Calculated properties

clean (100) surface of TiN, surface Ti atom (bonded to 5 N, and to F of the adsorbate; level with the adsorbate-free surface's top heavy atom; one of 4 alike) beside intact adsorbed MoF6, surface concentration Γ = 0.86 nm⁻² / r2SCAN ΔSCF on r2SCAN+rVV10 geometries (remark: its lab check passed, but had no case like this) / core-level Ti 2p3/2 binding-energy shift (relative to the substrate's own line): 0.24 eV / initial-state part of the Ti 2p3/2 shift (relative to the substrate's own line): 0.22 eV / final-state (screening) part of the Ti 2p3/2 shift (relative to the substrate's own line): 0.02 eV